DFT results

bcc zirconium | r2SCAN | magnetization M 0.00 μB per atom
CaCuSn (P63/mmc) | r2SCAN | E_form -0.44 eV per atom
rocksalt zinc oxide | r²SCAN+U | density ρ 6.96 g cm⁻³ [experiment: density 6.91 g/cm³ (rock salt)]
Tc₂Pd₄N (#156) | linear response in PBEsol | total EPC strength 0.41
ScRhPtZn (#216) | phonons alone in r²SCAN, at 300 K | electron λ_mfp (300 K, r2SCAN) 18.2 nm
B3 aluminum antimonide | r2SCAN | density ρ 4.19 g cm⁻³ | decomposition energy (negative if stable) -270 meV/atom | cohesive energy 3.34 eV per atom [experiment: density 4.28 g/cm³, cohesive energy 160 kcal/mol (ZnS type, atomization enthalpy at 298 K, thermochemical cycle)]
LiAl₂SbSe₂ (#119) | r²SCAN+rVV10 | volume per atom 24.9 Å^3/atom
CH (#164) | r²SCAN+rVV10 | calculated direct band gap 3.84 eV